Relaxed structures from a DFT study of these cases:
- C on O's site with added H near the interface of amorphous HfO2 on amorphous InGaZn4O7
- C on O's site near the interface of amorphous HfO2 on amorphous InGaZn4O7

They can include metastable forms and reference structures, such as a clean host or a free molecule. Learned potentials proposed many of the starting structures, and made any amorphous part.

A periodic cell (CGa11Hf40In11O156Zn44, charge +4), relaxed in r2SCAN:
263
Lattice="11 0 0 0 11 0 0 0 26.5684" pbc="T T T"
O 4.431 8.567 0.175
O 10.979 7.12 0.537
O 2.986 6.459 0.619
O 9.757 9.507 0.818
In 1.494 2.484 0.883
O 6.79 8.993 0.962
Zn 0.212 10.768 1.041
Zn 7.334 7.119 1.077
O 6.195 5.54 1.306
O 1.266 4.467 1.425
Zn 2.841 8.338 1.355
Zn 5.871 1.805 1.495
In 8.04 10.535 1.541
O 1.859 9.915 1.586
O 5.144 10.985 1.569
Zn 4.415 5.965 1.926
O 10.851 1.553 2.015
Zn 10.153 7.933 2.132
O 7.79 1.459 2.233
Zn 3.308 0.011 2.257
O 2.598 1.813 2.549
Zn 5.576 9.18 2.524
O 5.334 3.246 2.649
Ga 9.287 2.361 2.741
O 8.86 4.119 2.67
Zn 6.884 4.338 2.708
O 8.427 7.242 2.766
O 4.304 7.807 2.81
Zn 1.481 5.196 3.142
O 7.065 10.001 3.608
O 3.421 5.461 3.654
Zn 0.938 1.785 3.754
In 3.684 3.196 3.808
O 0.095 6.422 3.755
O 10.236 9.145 3.888
In 8.976 5.68 4.113
O 3.955 10.473 4.098
Zn 5.738 0.193 4.444
O 1.648 3.52 4.401
Zn 8.154 8.612 4.357
O 9.901 1.847 4.492
Ga 3.739 7.159 4.45
O 7.032 4.794 4.654
O 2.2 8.258 4.728
Zn 10.061 10.906 4.684
Ga 0.378 7.941 4.762
O 4.936 1.99 5.121
O 1.212 0.246 5.211
Ga 2.691 9.983 5.281
Zn 6.299 3.283 5.531
Zn 0.792 4.639 5.708
O 8.132 7.185 5.655
O 4.947 7.301 5.821
O 9.858 4.902 5.896
Zn 9.428 2.986 6.095
Zn 6.451 6.037 6.096
O 8.932 10.489 6.191
O 5.961 10.774 6.439
O 10.93 7.958 6.543
Ga 1.089 1.285 6.755
O 1.988 5.719 6.813
Zn 5.306 8.94 6.791
Zn 4.558 1.197 6.853
O 7.685 2.351 6.855
O 0.292 2.893 6.948
Ga 7.613 0.446 7.002
O 5.337 4.38 6.965
O 3.295 9.603 7.014
In 9.285 6.566 7.321
Zn 10.082 9.55 7.428
Zn 3.712 5.203 7.474
O 2.738 1.157 7.581
Zn 1.324 7.27 7.801
O 0.185 0.155 7.984
O 7.524 5.488 8.023
Zn 1 4.231 8.237
In 6.523 3.488 8.548
Ga 2.455 10.409 8.548
O 5.196 1.817 8.631
O 10.875 5.821 8.58
O 6.127 8.358 8.559
O 7.631 0.048 8.806
O 9.384 8.316 8.759
O 2.754 4.015 8.979
O 4.047 6.568 9.029
O 1.535 8.78 9.068
Zn 3.322 2.205 9.331
Zn 4.193 8.387 9.282
In 6.33 6.356 9.489
Zn 5.703 0.233 9.609
Ga 0.161 0.968 9.645
O 4.023 10.201 9.708
O 0.116 2.9 9.776
In 7.716 9.114 9.793
O 1.9 0.633 10.025
O 5.46 4.563 10.232
Ga 10.337 5.624 10.329
Zn 8.097 1.06 10.487
O 7.33 2.783 10.529
In 3.429 5.232 10.571
In 0.094 8.753 10.633
C 10.581 3.651 10.679
O 9.913 0.381 10.806
O 8.543 5.717 10.8
O 6.668 7.587 11.188
O 6.795 10.705 11.241
O 3.843 1.993 11.27
O 0.366 6.781 11.31
O 9.137 8.766 11.395
Zn 5.567 2.991 11.637
O 10.037 3.163 11.711
Zn 8.098 4.108 11.748
In 3.202 10.938 11.683
O 2.093 4.576 12.067
O 3.768 6.695 12.084
O 1.462 9.699 12.072
Zn 8.434 7.094 12.207
Zn 2.37 2.685 12.392
Ga 5.309 7.731 12.415
Zn 10.274 1.304 12.523
O 4.329 9.266 12.465
Zn 8.477 10.055 12.61
Zn 2.587 8.185 12.664
Zn 0.774 5.861 13.014
Zn 5.805 10.809 13.083
O 4.942 4.077 13.172
O 0.953 1.523 13.34
O 6.266 1.839 13.487
O 8.755 0.839 13.572
Zn 3.392 5.225 13.58
O 3.976 0.53 13.68
O 7.921 4.092 13.662
O 9.455 6.536 13.732
Zn 0.861 10.494 13.847
O 7.044 9.516 13.918
O 5.926 6.999 13.95
O 1.476 7.479 14.049
O 10.037 9.76 14.04
Ga 7.916 2.302 14.34
O 2.799 3.023 14.289
Zn 6.2 5.061 14.271
O 0.237 4.685 14.451
Zn 10.525 7.975 14.489
Hf 4.658 2.394 14.618
Hf 0.911 2.886 15.064
Hf 9.322 5.091 15.173
O 3.113 5.892 15.345
Hf 8.434 10.362 15.342
O 9.506 3.009 15.357
O 1.898 10.024 15.419
Zn 3.8 10.521 15.43
O 7.382 5.788 15.732
Hf 6.45 7.962 15.657
O 5.179 3.993 15.924
O 8.525 8.251 15.936
O 7.633 1.292 16.002
Hf 2.315 7.735 16.009
O 4.21 8.639 15.995
O 4.763 1.107 16.209
O 0.319 1.413 16.244
O 0.309 8.183 16.335
O 6.682 9.883 16.466
O 2.02 3.43 16.686
O 9.669 10.654 16.819
Hf 3.5 4.725 16.991
O 9.884 5.862 16.981
Hf 9.348 1.932 17.235
Hf 0.885 10.561 17.169
O 5.668 7.003 17.251
Hf 6.153 0.508 17.514
Hf 6.704 5.137 17.543
Hf 9.739 7.831 17.527
O 8.057 3.685 17.734
O 2.966 6.538 17.731
O 10.578 3.452 17.923
O 2.235 0.774 17.972
O 2.332 8.972 17.978
Hf 4.272 8.105 18.351
Hf 1.258 2.395 18.472
O 5.021 4.505 18.477
O 10.647 1.011 18.619
O 10.884 9.365 18.623
O 5.021 10.079 18.569
O 7.937 0.917 18.655
O 7.975 6.236 18.7
O 8.401 8.855 18.737
Hf 9.557 4.851 19.029
O 2.578 3.984 19.06
O 5.46 1.708 19.193
O 0.47 6.919 19.29
Hf 9.431 10.597 19.539
O 5.701 7.591 19.806
Hf 1.287 8.807 19.976
Hf 4.374 3.372 20.087
Hf 1.79 5.641 20.145
Hf 4.535 0.018 20.315
O 8.798 3.477 20.295
O 0.136 4.483 20.335
O 3.03 7.545 20.285
Hf 7.76 7.741 20.295
O 2.631 10.322 20.391
O 1.063 2.046 20.511
Hf 7.354 1.992 20.579
O 9.068 6.354 20.939
O 0.176 10.368 20.941
O 9.153 1.066 20.988
O 3.624 1.675 21.096
O 6.086 3.601 21.066
O 8.766 9.37 21.113
O 6.393 0.293 21.207
O 3.632 5.011 21.189
Hf 10.391 2.736 21.438
Hf 4.776 7.445 21.621
Hf 1.816 0.634 21.791
O 4.681 9.527 21.787
O 0.11 8.073 22.022
O 1.391 5.963 22.204
O 6.784 8.169 22.173
O 5.88 5.974 22.547
Hf 10.078 6.147 22.637
O 7.572 2.38 22.672
Hf 10.017 9.89 22.655
O 0.03 1.154 22.839
O 10.243 4.062 22.945
Hf 6.371 10.128 22.865
O 1.719 3.322 22.953
O 1.888 9.764 22.987
Hf 6.539 4.117 23.066
Hf 2.965 4.733 23.117
O 3.588 7.24 23.261
Hf 1.598 7.771 23.408
O 8.257 10.704 23.491
O 4.627 3.535 23.641
O 8.236 5.445 23.568
O 9.057 7.977 23.593
O 2.464 1.058 23.78
Hf 7.141 7.135 24.046
O 5.703 0.577 24.193
Hf 0.645 2.416 24.468
O 0.101 6.728 24.531
O 5.904 8.826 24.541
Hf 7.82 1.42 24.597
O 10.876 9.627 24.598
Zn 9.212 4.052 24.786
O 2.538 5.69 24.846
Hf 4.09 1.94 24.909
O 9.628 2.027 24.914
O 7.252 3.474 24.99
Hf 1.928 10.44 24.96
O 5.66 6.043 25.169
O 2.261 8.439 25.251
Hf 3.994 7.164 25.416
O 2.436 2.918 25.635
O 0.026 4.094 25.61
Hf 9.933 8.121 25.601
O 3.698 0.057 25.805
O 8.173 7.215 25.877
O 0.867 0.861 26.032
O 7.307 0.32 26.247
Hf 5.541 10.164 26.151
Zn 6.005 4.382 26.265
Hf 1.119 5.636 26.341
O 5.162 2.61 26.424

A periodic cell (CGa11Hf40In11O156Zn44, charge +4), relaxed in HSE06:
263
Lattice="11 0 0 0 11 0 0 0 26.5684" pbc="T T T"
O 4.398 8.544 0.126
O 10.939 7.08 0.497
O 2.951 6.435 0.587
O 9.72 9.464 0.811
In 1.461 2.444 0.878
O 6.762 8.95 0.927
Zn 7.319 7.073 1.049
Zn 0.175 10.742 1.012
O 6.145 5.51 1.282
Zn 2.796 8.327 1.293
O 1.256 4.431 1.396
Zn 5.851 1.749 1.465
In 8.005 10.481 1.511
O 5.103 10.936 1.543
O 1.815 9.892 1.572
Zn 4.374 5.967 1.901
O 10.833 1.521 2.009
Zn 10.141 7.888 2.13
O 7.782 1.387 2.218
Zn 3.269 10.973 2.259
O 2.571 1.779 2.522
Zn 5.557 9.148 2.495
O 5.323 3.172 2.641
O 8.832 4.054 2.65
Ga 9.263 2.299 2.739
Zn 6.852 4.296 2.662
O 8.406 7.191 2.751
O 4.235 7.817 2.752
Zn 1.449 5.173 3.112
O 3.39 5.452 3.615
O 7.02 9.942 3.608
O 0.071 6.429 3.707
Zn 0.914 1.742 3.755
In 3.658 3.16 3.762
O 10.192 9.108 3.924
In 8.969 5.623 4.065
O 3.899 10.503 4.123
O 1.635 3.493 4.329
Ga 3.655 7.169 4.379
Zn 8.158 8.573 4.355
Zn 5.699 0.148 4.462
O 9.875 1.799 4.492
O 7.006 4.784 4.588
O 2.147 8.269 4.704
Ga 0.34 7.905 4.789
Zn 10.027 10.864 4.759
O 4.886 2.044 5.155
O 1.174 0.234 5.257
Ga 2.646 9.974 5.301
Zn 6.272 3.314 5.534
Zn 0.813 4.573 5.68
O 8.125 7.116 5.66
O 4.892 7.343 5.696
O 9.867 4.867 5.828
Zn 6.382 6.121 5.893
Zn 9.442 2.957 6.105
O 8.905 10.389 6.252
O 5.934 10.779 6.444
O 10.957 7.9 6.582
Ga 1.055 1.268 6.81
O 7.672 2.318 6.83
O 1.969 5.653 6.779
Zn 5.245 8.92 6.768
Zn 4.527 1.187 6.853
O 0.334 2.92 6.926
Ga 7.605 0.409 7.003
O 5.441 4.584 6.982
O 3.272 9.561 7.01
In 9.357 6.506 7.262
Zn 3.721 5.267 7.497
Zn 10.168 9.511 7.511
O 2.713 1.075 7.613
Zn 1.498 7.265 7.9
O 10.949 0.33 7.985
Zn 1.009 4.284 8.223
O 7.88 5.232 8.252
O 6.239 8.152 8.338
In 6.551 3.502 8.481
O 5.181 1.882 8.611
O 10.868 5.838 8.625
Ga 2.528 10.322 8.602
O 7.55 0.064 8.827
O 9.346 8.294 8.828
O 3.373 6.814 8.945
O 2.759 4.026 8.975
O 1.246 8.984 8.989
Zn 3.27 2.212 9.31
Zn 4.561 8.236 9.421
Zn 5.649 0.314 9.642
In 6.758 6.254 9.597
Ga 0.163 0.964 9.673
In 7.65 9.138 9.735
O 4.068 10.116 9.743
O 0.086 2.93 9.814
O 1.911 0.641 10.033
O 5.384 4.745 10.086
Ga 10.211 5.664 10.327
Zn 8.059 1.106 10.495
O 7.268 2.853 10.549
In 3.325 5.389 10.485
In 10.957 8.744 10.636
C 10.502 3.675 10.665
O 9.886 0.408 10.837
O 6.194 7.829 10.82
O 8.427 5.811 11.02
O 3.85 2.007 11.235
O 0.266 6.793 11.315
O 6.769 10.777 11.264
O 8.962 8.705 11.442
Zn 5.464 3.163 11.462
O 10.005 3.193 11.726
In 3.231 10.923 11.676
Zn 8.109 4.06 11.846
O 2.095 4.62 12.036
O 1.459 9.696 12.017
O 3.801 6.693 12.122
Zn 2.397 2.72 12.371
Ga 5.302 7.761 12.413
Zn 10.324 1.349 12.526
Zn 8.382 7.133 12.53
Zn 2.567 8.181 12.604
O 4.31 9.271 12.614
Zn 8.51 10.116 12.616
Zn 0.716 5.877 13.038
O 5.05 4.097 13.132
Zn 5.882 10.881 13.101
O 0.994 1.544 13.367
Zn 3.41 5.176 13.526
O 4.026 0.61 13.608
O 8.854 0.841 13.623
O 6.371 1.832 13.608
O 6.486 7.023 13.604
O 8.042 4.043 13.77
O 9.629 6.455 13.825
Zn 0.911 10.478 13.809
O 1.504 7.494 14.023
O 7.12 9.576 13.989
O 10.101 9.747 14.003
Zn 6.324 5.063 14.218
O 2.867 3.087 14.265
Ga 8.005 2.267 14.422
Hf 4.734 2.419 14.6
O 0.34 4.689 14.558
Zn 10.573 7.987 14.566
Hf 0.994 2.881 15.088
Hf 9.418 5.032 15.283
O 3.248 5.946 15.271
Zn 3.907 10.515 15.295
O 9.685 2.95 15.416
O 1.979 10.097 15.371
Hf 8.598 10.367 15.395
Hf 6.719 7.972 15.547
O 7.475 5.828 15.679
O 4.415 8.646 15.805
O 5.251 4.045 15.888
Hf 2.447 7.801 15.903
O 8.719 8.262 15.927
O 4.868 1.094 16.149
O 7.767 1.276 16.06
O 0.471 8.172 16.349
O 0.521 1.518 16.465
O 6.853 9.848 16.535
O 2.088 3.503 16.703
O 9.885 10.687 16.807
Hf 3.544 4.813 16.933
O 9.875 5.864 17.1
O 5.816 7.024 17.104
Hf 1.119 10.565 17.245
Hf 9.454 1.944 17.311
Hf 6.242 0.519 17.491
Hf 6.7 5.098 17.464
O 8.104 3.697 17.618
Hf 10.033 7.808 17.639
O 3.1 6.639 17.659
O 2.598 9.059 17.696
O 2.401 0.809 18.115
O 10.593 3.489 18.125
Hf 4.465 8.212 18.069
O 5.002 4.497 18.425
Hf 1.31 2.411 18.461
O 5.106 10.135 18.534
O 7.993 0.893 18.661
O 10.703 1.01 18.709
O 8.579 8.753 18.731
O 0.085 9.403 18.693
O 7.786 6.102 18.809
O 2.503 4.054 19.11
Hf 9.46 4.896 19.125
O 5.488 1.726 19.164
O 0.389 6.909 19.237
Hf 9.48 10.581 19.553
O 5.582 7.628 19.737
Hf 4.351 3.383 20.049
Hf 4.449 0.013 20.248
Hf 1.736 5.642 20.224
O 8.724 3.443 20.295
Hf 7.697 7.727 20.257
Hf 1.171 8.777 20.29
O 2.531 10.302 20.393
O 1.014 2.132 20.544
O 2.772 7.479 20.543
Hf 7.288 1.953 20.582
O 10.945 4.671 20.628
O 8.995 6.369 20.925
O 9.085 1.026 20.999
O 3.568 1.679 21.014
O 0.081 10.387 21.048
O 6.031 3.578 21.061
O 8.691 9.367 21.088
O 6.273 0.299 21.196
O 3.6 5 21.192
Hf 10.306 2.66 21.445
Hf 4.694 7.426 21.582
O 4.611 9.514 21.73
Hf 1.762 0.661 21.794
O 0.074 7.999 21.974
O 6.711 8.158 22.112
O 1.38 5.889 22.291
Hf 10.155 5.912 22.499
O 5.841 5.966 22.505
O 7.529 2.377 22.661
Hf 9.86 9.849 22.714
O 10.998 1.178 22.848
Hf 6.283 10.107 22.834
O 1.849 9.698 22.945
O 1.763 3.289 23.008
O 10.24 3.9 23.039
Hf 6.523 4.123 23.039
Hf 2.991 4.702 23.142
O 3.576 7.223 23.278
Hf 1.561 7.712 23.422
O 8.255 5.441 23.474
O 8.164 10.746 23.456
O 8.935 8.132 23.637
O 2.453 0.998 23.74
O 4.633 3.507 23.653
Hf 7.127 7.122 23.995
O 5.643 0.547 24.184
O 10.989 6.687 24.441
Hf 0.578 2.426 24.468
O 5.889 8.808 24.505
Hf 7.751 1.425 24.601
O 10.846 9.602 24.587
Zn 9.156 4.051 24.838
O 2.48 5.686 24.83
Hf 4.04 1.905 24.899
O 9.559 1.991 24.945
Hf 1.882 10.41 24.919
O 7.232 3.498 24.968
O 5.625 6.019 25.119
O 2.203 8.404 25.241
Hf 3.966 7.133 25.395
O 2.393 2.88 25.637
O 10.968 4.074 25.634
Hf 9.877 8.083 25.57
O 3.65 0.024 25.781
O 8.149 7.119 25.84
O 0.832 0.835 25.997
Hf 5.501 10.139 26.125
O 7.26 0.293 26.234
Zn 5.952 4.364 26.235
Hf 1.082 5.602 26.338
O 5.154 2.566 26.387

A periodic cell (CGa11Hf40In11O156Zn44, charge +4), relaxed in HSE06:
263
Lattice="11 0 0 0 11 0 0 0 26.5684" pbc="T T T"
O 4.433 8.565 0.147
O 10.968 7.137 0.546
O 2.973 6.465 0.6
O 9.737 9.54 0.81
In 1.501 2.494 0.871
O 6.791 8.986 0.955
Zn 0.207 10.797 1.027
Zn 7.338 7.102 1.072
O 6.183 5.534 1.302
Zn 2.837 8.355 1.319
O 1.258 4.47 1.398
Zn 5.852 1.799 1.478
In 8.012 10.542 1.52
O 1.851 9.93 1.558
O 5.126 10.976 1.553
Zn 4.406 5.983 1.913
O 10.853 1.581 1.995
Zn 10.116 8.001 2.104
O 7.792 1.449 2.215
Zn 3.289 0.021 2.268
O 2.585 1.828 2.539
Zn 5.565 9.188 2.502
O 5.316 3.224 2.645
Ga 9.28 2.352 2.73
O 8.838 4.104 2.691
Zn 6.857 4.329 2.709
O 8.455 7.208 2.764
O 4.282 7.823 2.789
Zn 1.516 5.169 3.111
O 3.436 5.467 3.643
O 7.05 9.985 3.606
Zn 0.922 1.818 3.755
In 3.681 3.185 3.81
O 0.141 6.278 3.945
O 10.249 9.097 3.888
In 8.956 5.648 4.133
O 3.924 10.478 4.111
Zn 8.132 8.573 4.326
O 1.663 3.528 4.414
Ga 3.727 7.173 4.426
Zn 5.713 0.171 4.461
O 9.9 1.827 4.467
O 6.997 4.79 4.645
O 2.185 8.252 4.724
Zn 10.074 10.879 4.694
Ga 0.372 7.899 4.786
O 4.917 2 5.127
O 1.196 0.241 5.218
Ga 2.663 9.974 5.29
Zn 6.29 3.284 5.559
Zn 0.732 4.732 5.631
O 8.111 7.159 5.64
O 4.933 7.33 5.789
O 9.789 4.873 5.934
Zn 9.428 2.948 6.1
Zn 6.408 6.04 6.063
O 8.945 10.532 6.21
O 5.945 10.78 6.446
O 10.912 7.956 6.555
Ga 1.081 1.272 6.763
O 1.945 5.689 6.839
Zn 5.266 8.95 6.804
Zn 4.544 1.219 6.862
O 7.664 2.349 6.863
O 0.268 2.86 6.944
Ga 7.597 0.45 7.005
O 5.315 4.392 6.976
O 3.247 9.606 7.03
In 9.227 6.546 7.329
Zn 10.048 9.532 7.44
Zn 3.673 5.177 7.499
O 2.724 1.161 7.595
Zn 1.263 7.251 7.827
O 0.227 0.111 8.011
O 7.48 5.487 8.067
Zn 0.984 4.232 8.181
O 5.191 1.83 8.641
In 6.5 3.509 8.561
O 10.844 5.824 8.574
O 6.053 8.382 8.584
Ga 2.405 10.423 8.56
O 9.247 8.274 8.672
O 7.61 0.038 8.803
O 2.718 4.015 9.007
O 4.002 6.57 9.041
O 1.522 8.768 9.112
Zn 3.31 2.208 9.342
Zn 4.118 8.398 9.283
In 6.255 6.381 9.467
Zn 5.688 0.21 9.582
Ga 0.151 0.966 9.653
O 3.989 10.219 9.713
O 0.097 2.892 9.755
In 7.697 9.102 9.784
O 1.88 0.632 10.057
O 5.43 4.58 10.226
Ga 10.352 5.621 10.323
Zn 8.071 1.064 10.473
O 7.311 2.796 10.536
In 3.407 5.238 10.578
C 10.595 3.647 10.658
In 0.175 8.748 10.73
O 9.894 0.418 10.813
O 8.586 5.703 10.833
O 6.692 7.575 11.167
O 6.805 10.69 11.229
O 3.837 1.986 11.283
O 0.389 6.763 11.314
O 9.186 8.774 11.346
Zn 5.553 3.004 11.625
O 10.068 3.176 11.701
In 3.23 10.938 11.687
Zn 8.127 4.098 11.753
O 2.122 4.584 12.097
O 3.804 6.697 12.08
O 1.513 9.704 12.113
Zn 8.493 7.1 12.186
Zn 2.38 2.688 12.415
Ga 5.348 7.727 12.406
Zn 10.273 1.333 12.525
O 4.369 9.264 12.455
Zn 8.514 10.052 12.586
Zn 2.654 8.194 12.718
Zn 0.789 5.861 13.031
Zn 5.839 10.808 13.081
O 4.964 4.061 13.188
O 0.948 1.532 13.36
O 6.287 1.828 13.513
O 8.768 0.837 13.583
Zn 3.43 5.228 13.585
O 4 0.519 13.684
O 7.939 4.083 13.676
O 9.477 6.543 13.746
O 7.087 9.503 13.902
Zn 0.877 10.519 13.871
O 5.941 7 13.952
O 10.056 9.761 14.019
O 1.501 7.483 14.058
O 2.814 3.009 14.31
Zn 6.222 5.058 14.277
Ga 7.932 2.297 14.352
O 0.245 4.687 14.467
Zn 10.543 7.984 14.505
Hf 4.676 2.384 14.624
Hf 0.925 2.896 15.075
Hf 9.334 5.09 15.177
O 3.126 5.896 15.349
Hf 8.45 10.363 15.328
O 9.522 3.005 15.366
O 1.91 10.027 15.438
Zn 3.811 10.525 15.447
O 7.399 5.796 15.738
Hf 6.478 7.96 15.654
O 5.192 3.997 15.928
O 8.546 8.261 15.944
O 7.65 1.289 16.011
Hf 2.327 7.734 16.019
O 4.22 8.638 16.016
O 4.784 1.107 16.219
O 0.353 1.438 16.278
O 0.326 8.171 16.344
O 6.694 9.887 16.445
O 2.026 3.45 16.694
O 9.704 10.677 16.781
Hf 3.512 4.732 16.991
O 9.892 5.863 16.99
Hf 9.365 1.923 17.235
O 5.693 7.008 17.249
Hf 0.897 10.575 17.18
Hf 6.175 0.502 17.516
Hf 6.71 5.138 17.541
Hf 9.757 7.83 17.533
O 8.065 3.692 17.739
O 2.988 6.548 17.727
O 10.575 3.444 17.932
O 2.248 0.778 17.986
O 2.345 8.975 17.993
Hf 4.297 8.108 18.342
Hf 1.264 2.4 18.463
O 5.029 4.506 18.475
O 10.659 1 18.618
O 10.894 9.372 18.614
O 5.044 10.079 18.572
O 7.954 0.909 18.655
O 7.978 6.236 18.702
O 8.428 8.856 18.745
Hf 9.548 4.841 19.025
O 2.589 3.987 19.054
O 5.476 1.704 19.193
O 0.498 6.936 19.299
Hf 9.449 10.597 19.555
O 5.71 7.592 19.807
Hf 1.316 8.809 19.95
Hf 4.377 3.369 20.081
Hf 1.795 5.639 20.15
Hf 4.547 0.021 20.313
O 8.801 3.479 20.303
O 0.14 4.487 20.319
O 3.044 7.542 20.287
Hf 7.768 7.743 20.293
O 2.647 10.321 20.403
O 1.067 2.049 20.505
Hf 7.363 1.992 20.579
O 9.073 6.359 20.932
O 0.181 10.352 20.938
O 9.164 1.076 20.983
O 3.63 1.673 21.083
O 6.089 3.599 21.058
O 8.759 9.38 21.123
O 6.401 0.294 21.199
O 3.62 4.99 21.188
Hf 10.401 2.743 21.433
Hf 4.782 7.459 21.622
Hf 1.816 0.634 21.781
O 4.7 9.531 21.786
O 0.095 8.064 22.046
O 1.392 5.967 22.202
O 6.789 8.16 22.168
O 5.869 5.978 22.552
Hf 10.07 6.154 22.634
O 7.564 2.378 22.666
Hf 10.027 9.879 22.658
O 0.038 1.161 22.83
O 10.241 4.074 22.932
Hf 6.399 10.126 22.853
O 1.715 3.323 22.951
O 1.869 9.764 22.984
Hf 6.537 4.12 23.05
Hf 2.959 4.731 23.112
O 3.586 7.243 23.256
Hf 1.593 7.768 23.408
O 8.272 10.71 23.495
O 4.625 3.54 23.631
O 8.23 5.452 23.551
O 9.05 7.984 23.603
O 2.466 1.054 23.765
Hf 7.136 7.132 24.048
O 5.715 0.575 24.175
Hf 0.646 2.417 24.462
O 0.092 6.733 24.537
O 5.928 8.837 24.525
Hf 7.817 1.426 24.586
O 10.877 9.626 24.603
Zn 9.214 4.05 24.77
O 2.522 5.699 24.833
Hf 4.092 1.935 24.889
O 9.625 2.036 24.902
Hf 1.928 10.444 24.947
O 7.252 3.481 24.97
O 5.653 6.054 25.168
O 2.258 8.442 25.241
Hf 3.981 7.159 25.405
O 2.44 2.907 25.626
O 0.031 4.099 25.597
Hf 9.926 8.124 25.595
O 3.706 0.053 25.773
O 8.178 7.202 25.874
O 0.872 0.87 26.015
Hf 5.541 10.161 26.134
O 7.296 0.323 26.234
Zn 6.001 4.382 26.25
Hf 1.104 5.651 26.328
O 5.164 2.606 26.399
